Computed values

amorphous In-Ga mixed oxide with a molar In-to-Ga ratio of 3:1, O atom (bonded to 2 In and 1 Ga; 3.62 Å from the defect) at interstitial H (charge +1; as a hydroxyl; nearest metals In at 2.7 Å, In at 2.7 Å, In at 2.8 Å, Ga at 3.1 Å and In at 3.5 Å)
functional: HSE06 on r2SCAN geometries
remark: such values missed their lab check; a learned potential made the glass
¹⁷O QCC (C_Q): 4.83 MHz

amorphous In-Ga mixed oxide with a molar In-to-Ga ratio of 2:1, O atom (bonded to 2 In and 1 Ga at 1.95 to 2.13 Å), non-defective cell, melt-quench realization 6
functional: r2SCAN with semicore states
remark: such values missed their lab check; a learned potential made the glass
¹⁷O QCC (C_Q): 5.89 MHz

amorphous Ga-Zn mixed oxide with a molar Ga-to-Zn ratio of 1:2, O atom (bonded to 4 Zn at 1.92 to 2.04 Å), non-defective cell, melt-quench realization 7
functional: r2SCAN with semicore states
remark: such values missed their lab check; a learned potential made the glass
¹⁷O QCC (C_Q): 3.17 MHz

amorphous InGaZnO_x (In/Ga/Zn molar ratio 5/1/6), O atom (bonded to 4 Zn; 3.80 Å from the defect) at an O vacancy (charge +2; the missing O was bonded to 1 In, 1 Ga and 2 Zn; nearest metals Zn at 1.9 Å, Zn at 2.2 Å, Ga at 2.4 Å, In at 2.6 Å and Zn at 3.1 Å)
functional: r²SCAN
remark: such values missed their lab check; a learned potential made the glass
¹⁷O QCC (C_Q): 1.54 MHz
quadrupolar asymmetry: 0.89